Calculated properties

Boltzmann equation in r2SCAN predicts that LuCu2ScS4 [P3m1] (temperature: 300) has a mean lattice thermal conductivity in r2SCAN at 300 K of 4.27 W/(m K), a lattice thermal conductivity in its worst direction at 300 K by the Boltzmann equation in r2SCAN of 2.87 W/(m K), a ratio of the best direction's lattice thermal conductivity to the worst's at 300 K by the Boltzmann equation in r2SCAN of 1.73, a mean width of the phonons, as a share of their frequency, in r2SCAN at 300 K of 3.5 % and a share of the lattice thermal conductivity that is tunnelling between modes at 300 K by the Boltzmann equation in r2SCAN of 3.86 %. Boltzmann equation in r2SCAN gives manganese carbodiimide [R-3m] (temperature: 300) (remark: without scattering by spins) a mean lattice thermal conductivity in r2SCAN at 300 K of 9.4 W/(m K), a lattice thermal conductivity in its worst direction at 300 K by the Boltzmann equation in r2SCAN of 8.34 W/(m K) and a ratio of the best direction's lattice thermal conductivity to the worst's at 300 K by the Boltzmann equation in r2SCAN of 1.37. Boltzmann equation in r2SCAN gives Lu2O3 [Ia-3] (temperature: 300) a mean lattice thermal conductivity in r2SCAN at 300 K of 13.8 W/(m K), a lattice thermal conductivity in its worst direction at 300 K by the Boltzmann equation in r2SCAN of 13.80 W/(m K), a ratio of the best direction's lattice thermal conductivity to the worst's at 300 K by the Boltzmann equation in r2SCAN of 1.00, a mean width of the phonons, as a share of their frequency, at 300 K by the Boltzmann equation in r2SCAN of 1.25 % and a share of the lattice thermal conductivity that is tunnelling between modes at 300 K by the Boltzmann equation in r2SCAN of 7.56 %. When Lu2O3 (Ia-3) is measured, the thermal conductivity is 12.5 W/(m K) (cubic). Boltzmann equation in r2SCAN gives HoYO<sub>4</sub> [Cm] (temperature: 300) a mean lattice thermal conductivity in r2SCAN at 300 K of 15.4 W/(m K), a lattice thermal conductivity in its worst direction at 300 K by the Boltzmann equation in r2SCAN of 12.79 W/(m K), a ratio of the best direction's lattice thermal conductivity to the worst's at 300 K by the Boltzmann equation in r2SCAN of 1.34, a mean width of the phonons, as a share of their frequency, at 300 K by the Boltzmann equation in r2SCAN of 1.31 % and a share of the lattice thermal conductivity that is tunnelling between modes at 300 K by the Boltzmann equation in r2SCAN of 1.04 %. Boltzmann equation in r2SCAN predicts that SnBeP<sub>2</sub> [I-42d] (temperature: 300) has a mean lattice thermal conductivity in r2SCAN at 300 K of 35.6 W/(m K), a lattice thermal conductivity in its worst direction at 300 K by the Boltzmann equation in r2SCAN of 33.05 W/(m K), a ratio of the best direction's lattice thermal conductivity to the worst's at 300 K by the Boltzmann equation in r2SCAN of 1.11, a mean width of the phonons, as a share of their frequency, at 300 K by the Boltzmann equation in r2SCAN of 0.28 % and a share of the lattice thermal conductivity that is tunnelling between modes at 300 K by the Boltzmann equation in r2SCAN of 0.39 %. Boltzmann equation in r2SCAN predicts that IrAlMgS<sub>4</sub> [Imma] (temperature: 300) has a mean lattice thermal conductivity in r2SCAN at 300 K of 18.2 W/(m K), a lattice thermal conductivity in its worst direction at 300 K by the Boltzmann equation in r2SCAN of 14.99 W/(m K), a ratio of the best direction's lattice thermal conductivity to the worst's at 300 K by the Boltzmann equation in r2SCAN of 1.55, a mean width of the phonons, as a share of their frequency, at 300 K by the Boltzmann equation in r2SCAN of 0.65 % and a share of the lattice thermal conductivity that is tunnelling between modes at 300 K by the Boltzmann equation in r2SCAN of 1.19 %. Boltzmann equation in r2SCAN predicts that AlSc<sub>6</sub>CoO<sub>12</sub> [R-3] (temperature: 300) has a mean lattice thermal conductivity in r2SCAN at 300 K of 18.3 W/(m K), a lattice thermal conductivity in its worst direction at 300 K by the Boltzmann equation in r2SCAN of 16.40 W/(m K), a ratio of the best direction's lattice thermal conductivity to the worst's at 300 K by the Boltzmann equation in r2SCAN of 1.17, a mean width of the phonons, as a share of their frequency, at 300 K by the Boltzmann equation in r2SCAN of 0.96 % and a share of the lattice thermal conductivity that is tunnelling between modes at 300 K by the Boltzmann equation in r2SCAN of 3.82 %. Boltzmann equation in r2SCAN predicts that BaNaBr<sub>3</sub> [Pnma] (temperature: 300) has a mean lattice thermal conductivity in r2SCAN at 300 K of 0.42 W/(m K), a lattice thermal conductivity in its worst direction at 300 K by the Boltzmann equation in r2SCAN of 0.36 W/(m K), a ratio of the best direction's lattice thermal conductivity to the worst's at 300 K by the Boltzmann equation in r2SCAN of 1.37, a mean width of the phonons, as a share of their frequency, at 300 K by the Boltzmann equation in r2SCAN of 7.30 % and a share of the lattice thermal conductivity that is tunnelling between modes at 300 K by the Boltzmann equation in r2SCAN of 40.00 %.